DFT results

1. Pb2Zn2Ca [No. 129]: AM05 formation energy -0.1 eV/atom
2. AuSO3 [No. 11]: r2SCAN+D4 computed band-gap energy 0.4 eV
3. CoIrSi2 [No. 4], (001) in-plane biaxial strain of +3.6%: PBEsol length of lattice vector a 4.732 Å, cell length b 4.764 Å, lattice constant c 4.414 Å, mass density 10.26 g cm⁻³, mean nearest-neighbor separation 2.358 Å, shortest Co nearest-neighbour distance 2.290 Å
4. PbCsIF2 [No. 123]: SevenNet-l3i5 (machine-learned potential) average volume per atom 33 Å³ per atom